Calculated properties

Compound & Space group & Functional & Energy of formation [eV/atom] \\
\hline
Tl$_{2}$In$_{2}$SbTe$_{3}$ & Imm2 & PET-OMat-S (machine-learned potential) & -0.2 \\